Q: What does harmonic transition-state theory on RPBE//rev-vdW-DF2 give for the surface reaction Al(CH3)3(ads) → Al(CH3)2(ads) + CH3(ads) on (CH3)3CN-covered Mo(110) (2.9 (CH3)3CN per nm²) (1.75 nm² surface supercell) (remark: an adsorbed state may be short-lived; may be too fast, as any rise to the separated fragments isn't counted; the reactant is unbound in this method, so this means little)?
A: The log10 of the forward rate constant in s⁻¹ (200 °C) is 12.3, the log10 of the forward rate constant in s⁻¹ (300 °C) is 12.4 and the log10 of the forward rate constant in s⁻¹ (400 °C) is 12.4.

Q: What does harmonic transition-state theory on r2SCAN+rVV10//rev-vdW-DF2 give for the reaction Ru(acac)3* → Ru(CH3C(O)CHC(CH2)O)(acac)2* + H* on Ru(0001) precovered with 15.7 Zn per nm² (1.59 nm² cell, acac: acetylacetonate) (remark: the same calculation in rev-vdW-DF2 missed its lab check on clean surfaces' barriers; may be too fast, as any rise to the separated fragments isn't counted)?
A: The log10 of the forward rate constant in s⁻¹ (200 °C) is 1.7, the log10 of the forward rate constant in s⁻¹ (300 °C) is 3.5, the log10 of the forward rate constant in s⁻¹ (400 °C) is 4.8 and the log10 of the reaction probability per collision from the gas (300 °C) is -9.9.

Q: What does harmonic transition-state theory on r2SCAN+rVV10//rev-vdW-DF2 give for the reaction Ti(N(CH3)2)4* → Ti(CH3NCH2)(N(CH3)2)3* + H* on Si/Ti-terminated C54-TiSi2(131) (axes a < b < c) (remark: the same calculation in rev-vdW-DF2 missed its lab check on barriers)?
A: The log10 of the forward rate constant in s⁻¹ (200 °C) is 4.1, the log10 of the forward rate constant in s⁻¹ (300 °C) is 5.7, the log10 of the forward rate constant in s⁻¹ (400 °C) is 6.8, the log10 of the backward rate constant in s⁻¹ (300 °C, per site at unit coverages) is 1.8 and the log10 of the reaction probability per collision from the gas (300 °C) is 0.0.

Q: What does harmonic transition-state theory on rev-vdW-DF2 give for AlH3(N(CH3)3)* dissociation to AlH3* and N(CH3)3* on a rhodium (111) surface precovered with 11.9 Al nm⁻² (1.01 nm² surface supercell) (remark: this method missed its lab check on clean surfaces' barriers; the barrier may be too high, as the path starts above the reactants' lowest state; the saddle has no imaginary mode on a rigid slab; the surface itself rearranges; the layer rearranges into a higher form than its reference, and a lower one may exist; the search may have missed a lower arrangement of the layer; the saddle is mainly another motion than the bond's breaking; may be too fast, as any rise to the separated fragments isn't counted; further bonds break past the saddle)?
A: The log10 of the forward rate constant in s⁻¹ (200 °C) is 6.4, the log10 of the forward rate constant in s⁻¹ (300 °C) is 7.4, the log10 of the forward rate constant in s⁻¹ (400 °C) is 8.1 and the log10 of the reaction probability per collision from the gas (300 °C) is 0.0.

Q: What does harmonic transition-state theory on RPBE//rev-vdW-DF2 give for the reaction Co(CO)3(NO)* → Co(CO)3* + NO* on the Al/Co termination of CoAl(110) precovered by C2H5 at 3.3 per nm² (0.91 nm² surface supercell) (remark: the barrier may be too high, as the path starts above the reactants' lowest state; the program warned about an electronic state; may be too fast, as any rise to the separated fragments isn't counted)?
A: The log10 of the forward rate constant in s⁻¹ (200 °C) is 6.5, the log10 of the forward rate constant in s⁻¹ (300 °C) is 7.8, the log10 of the forward rate constant in s⁻¹ (400 °C) is 8.6 and the log10 of the reaction probability per collision from the gas (300 °C, if the layer doesn't block it) is -3.0.

Task: estimate the harmonic transition-state theory on optB88-vdW//rev-vdW-DF2 result for the reaction Ir(C2H4)2(Cp)* + O* → Ir(cyclo[CCHCHCHCH])(C2H4)2* + OH* on Ir(111) precovered with 7.4 O per nm² (1.61 nm² cell) (remark: the same calculation in rev-vdW-DF2 missed its lab check on clean surfaces' barriers; may be too fast, as any rise to the separated fragments isn't counted).
Answer: log10 of the forward rate constant in s⁻¹ (200 °C, per site at unit coverages) 5.7, log10 of the forward rate constant in s⁻¹ (300 °C, per site at unit coverages) 7.1 and log10 of the forward rate constant in s⁻¹ (400 °C, per site at unit coverages) 8.1

Task: estimate the harmonic transition-state theory on rev-vdW-DF2 result for the reaction H2O* + I* → HI* + OH* on Al-terminated Ni2Al3(10-11) (remark: this method missed its lab check on barriers; a lower minimum lies just before the saddle).
Answer: log10 of the forward rate constant in s⁻¹ (200 °C, per site at unit coverages) 5.2, log10 of the forward rate constant in s⁻¹ (300 °C, per site at unit coverages) 6.5 and log10 of the forward rate constant in s⁻¹ (400 °C, per site at unit coverages) 7.4

Task: estimate the harmonic transition-state theory on rev-vdW-DF2 result for adsorbed Al(CH3)ClI → adsorbed Al(CH3)I + adsorbed Cl on η2-CuAl(001) with Al/Cu termination, lattice axes labelled so that b < c < a (remark: this method missed its lab check on barriers).
Answer: log10 of the forward rate constant in s⁻¹ (200 °C) 9.1, log10 of the forward rate constant in s⁻¹ (300 °C) 9.8, log10 of the forward rate constant in s⁻¹ (400 °C) 10.3, log10 of the backward rate constant in s⁻¹ (300 °C, per site at unit coverages) 10.8 and log10 of the reaction probability per collision from the gas (300 °C) 0.0